Computed values

crystal; system; theory; remark; result
Sn substituted at the Ta position in non-crystalline Ru37Ta37N26; site-averaged; r2SCAN; "not checked against measurements; a learned potential made the glass; some hops differ from the host atom's; only 1 site gave a value; sites were chosen for an easy hop of the host's atom"; "binding energy to a neighboring Ta vacancy (positive = attractive) 0.21 eV; activation energy of the vacancy hop relative to that of Ta itself (difference in barriers minus vacancy binding) -0.80 eV"
solid Hf(C13H14)(OMe)(Me) (C13H14 has SMILES CC(C)(c1ccc[cH-]1)c1ccc[cH-]1); molecular crystal, space group P21/c, Z = 4 in the primitive cell, hypothetical structure based on the Zr analogue; PBE0-D4//rev-vdW-DF2; the same calculation in rev-vdW-DF2 missed its lab check on differences between like compounds; "static-lattice sublimation energy 93.8 kJ/mol; heat of sublimation at 298 K 89.4 kJ/mol; D4 London dispersion contribution to the sublimation energy (no vibrations) 98.6 kJ/mol"